{"compound": "Zn2SSe", "space_group": "#8", "system": "-0.5% uniaxial strain along [100]", "method": "r2SCAN meta-GGA", "mean electron effective mass [electron masses]": 0.16}
{"compound": "Mg2Hg2ZnTe5", "space_group": "#119", "system": "+2% biaxial strain in the (001) plane, other dimensions held", "method": "GGA-PBEsol", "mean electron effective mass [electron masses]": 0.05}